Computed values

MoTe2/W0.75Mo0.25Se2 vdW heterojunction
functional: HSE06 with r²SCAN's spin-orbit shift
calculated energy gap of W0.75Mo0.25Se2: 1.74 eV
calculated energy gap of MoTe2: 1.37 eV

SnSb2Te4/MoSeTe vdW heterojunction
functional: r²SCAN+rVV10
binding energy between the layers: 15.9 meV/Å²
van der Waals gap: 3.84 Å
interface dipole (ID): 0.0894 eV

4H SiC(10-10) on orthorhombic Rb2PtS2(011)
functional: r²SCAN+rVV10
ideal work of separation (W_sep): 0.994 J m⁻²
shortest distance across the interface: 1.89 Å
dipole-induced potential shift at the interface: 2.85 eV

tetragonal tungsten disilicide (I4/mmm, No. 139)
functional: DFT-r2SCAN
calculated energy gap: 0.00 eV
experimental value: WSi2 (hexagonal, P6222): band gap = 0.4 eV (film, resistivity vs temperature)

P63mc AlN(10-10) on Fm-3m NaF(100)
functional: r²SCAN+rVV10
ideal work of separation (W_sep): 1.12 J m⁻²
shortest distance across the interface: 1.85 Å
dipole-induced potential shift at the interface: 3.20 eV

monolayer MoSe2 on NiSi2(111)
functional: r²SCAN+rVV10
unrelaxed W_sep: 0.379 J m⁻²
equilibrium interlayer distance deq: 3.10 Å
WF of the contact: 4.66 eV
vacuum level shift on adding the 2D layer: -0.133 eV

rhombohedral InSe(0001)/cubic Ho2O3(110) stack
functional: r²SCAN+rVV10 with HSE06 band edges
remark: 4f levels left out
valence band offset (InSe relative to Ho2O3): 0.682 eV
conduction band offset (InSe relative to Ho2O3): -3.73 eV

hexagonal AuSn(10-11) on orthorhombic La4O4Se3(010)
functional: r²SCAN+rVV10
shortest distance across the interface: 2.52 Å
dipole-induced potential shift at the interface: 1.53 eV

Sc4ZrO (C2/c, No. 15)
functional: DFT-r2SCAN
E_form: -1.05 eV atom⁻¹

cubic K2SiF6(110) on tetragonal CuInS2(110)
functional: r²SCAN+rVV10
ideal work of separation (W_sep): 0.308 J m⁻²
shortest distance across the interface: 2.29 Å
dipole-induced potential shift at the interface: -0.451 eV

cubic NaBr(100) on cubic RbGeI3(100)
functional: r²SCAN+rVV10
ideal work of separation (W_sep): 0.196 J m⁻²
shortest distance across the interface: 3.04 Å
dipole-induced potential shift at the interface: -0.446 eV

monoclinic MoO2(10-1) on fluorite-type NiSi2(111)
functional: r²SCAN+rVV10
ideal work of separation (W_sep): 1.58 J m⁻²
shortest distance across the interface: 1.66 Å
Φ(MoO2) − Φ(NiSi2): 0.112 eV

Fm-3m Au(111) on P21/m PbTi3O7(001)
functional: r²SCAN+rVV10
remark: this method failed a lab check: work of separation
ideal work of separation (W_sep): 0.675 J m⁻²

rhombohedral PdCoO2(01-12) on tetragonal Hf2Ge(211)
functional: r²SCAN+rVV10
ideal work of separation (W_sep): 3.55 J m⁻²
shortest distance across the interface: 2.03 Å
Φ(PdCoO2) − Φ(Hf2Ge): 0.741 eV

cubic Gd2O3(110) on cubic ZnS(110)
functional: r²SCAN+rVV10
ideal work of separation (W_sep): 1.46 J m⁻²
shortest distance across the interface: 1.93 Å
dipole-induced potential shift at the interface: -2.66 eV

Fm-3m Cu(111) on P63mc MgTe(10-10)
functional: r²SCAN+rVV10
shortest distance across the interface: 2.60 Å
dipole-induced potential shift at the interface: 0.270 eV

B2 HoRh(110) deposited on cubic AlP(110)
functional: r²SCAN+rVV10 with HSE06 band edges
remark: this method failed a lab check: a barrier's change between two metals on one substrate; 4f levels left out
electron barrier height: 0.442 eV
hole barrier height: 1.82 eV

V3Sn on amorphous ZrO2
functional: r²SCAN with HSE06 band edges
remark: a learned potential made the glass; doubtful
hole barrier height: 3.80 eV

orthorhombic CsPbBr3(010)/cubic ZrOS(100) stack
functional: r²SCAN+rVV10 with HSE06 band edges
valence band offset (CsPbBr3 relative to ZrOS): 1.04 eV
conduction band offset (CsPbBr3 relative to ZrOS): -0.773 eV

cubic Tm2O3(110) on chalcopyrite CaGeN2(100)
functional: r²SCAN+rVV10
ideal work of separation (W_sep): 1.95 J m⁻²
shortest distance across the interface: 2.16 Å
dipole-induced potential shift at the interface: -0.0769 eV

trigonal Ag2F(10-10) on rhombohedral NaInSe2(10-14)
functional: r²SCAN+rVV10
remark: this method failed a lab check: work of separation
ideal work of separation (W_sep): 0.886 J m⁻²

rock-salt MgO(100) on hexagonal MoTe2(0001)
functional: r²SCAN+rVV10
ideal work of separation (W_sep): 0.419 J m⁻²
shortest distance across the interface: 3.25 Å
dipole-induced potential shift at the interface: -0.0145 eV

F-43m InSb(110) on Fddd Sc2S3(001)
functional: r²SCAN+rVV10
ideal work of separation (W_sep): 0.327 J m⁻²
shortest distance across the interface: 2.71 Å
dipole-induced potential shift at the interface: -0.115 eV

pyrite-type PdSb2(100) deposited on rutile CoF2(110)
functional: r²SCAN+rVV10 with HSE06 band edges
remark: this method failed a lab check: a barrier's change between two metals on one substrate
electron barrier height: 2.97 eV
hole barrier height: 2.00 eV

Fm-3m CaSe(100) on P-3m1 Ag2BaS2(10-11)
functional: r²SCAN+rVV10 with HSE06 band edges
valence band offset (CaSe relative to Ag2BaS2): 0.139 eV
conduction band offset (CaSe relative to Ag2BaS2): 0.999 eV

Al0.125Ga0.875As0.875Sb0.125/Ga0.875In0.125As heterostructure, (001) orientation, at the in-plane lattice constant of GaAs0.875Sb0.125
functional: HSE06 + spin-orbit coupling
conduction band offset (Ga0.875In0.125As relative to Al0.125Ga0.875As0.875Sb0.125): -0.233 eV
valence band offset (Al0.125Ga0.875As0.875Sb0.125 relative to Ga0.875In0.125As): 0.0761 eV
calculated energy gap of Al0.125Ga0.875As0.875Sb0.125: 1.20 eV
calculated energy gap of Ga0.875In0.125As: 1.04 eV

rhombohedral Al4C3(0001) on cubic BaF2(111)
functional: r²SCAN+rVV10
ideal work of separation (W_sep): 0.568 J m⁻²
shortest distance across the interface: 1.93 Å
dipole-induced potential shift at the interface: 1.40 eV

α-ThSi2-type LaSi2 (I41/amd)
functional: the RPA on formation and cohesion (on r²SCAN's orbitals)
ΔEf^RPA: -0.61 eV atom⁻¹
experimental value: formation enthalpy = -183 kJ/mol (298 K)

β-Ga1.75In0.25O3/β-Ga0.75Al1.25O3 heterostructure, (−201) orientation, at the in-plane lattice constant of β-Al0.25Ga1.75O3
functional: a dielectric-dependent hybrid + spin-orbit coupling
conduction band offset (β-Ga0.75Al1.25O3 relative to β-Ga1.75In0.25O3): 1.08 eV
calculated energy gap of β-Ga1.75In0.25O3: 4.90 eV
calculated energy gap of β-Ga0.75Al1.25O3: 6.44 eV

orthorhombic ScSi(111) on cubic TiN(100)
functional: r²SCAN+rVV10
ideal work of separation (W_sep): 1.20 J m⁻²
shortest distance across the interface: 1.94 Å
Φ(ScSi) − Φ(TiN): 1.33 eV

hcp Er(10-10) on CrB-type TaB(111)
functional: r²SCAN+rVV10
ideal work of separation (W_sep): 3.47 J m⁻²
shortest distance across the interface: 2.64 Å
Φ(Er) − Φ(TaB): -0.848 eV

hexagonal Ta4AlC3(0001) on bcc W(110)
functional: r²SCAN+rVV10
ideal work of separation (W_sep): 5.51 J m⁻²
shortest distance across the interface: 2.67 Å
Φ(Ta4AlC3) − Φ(W): -0.0700 eV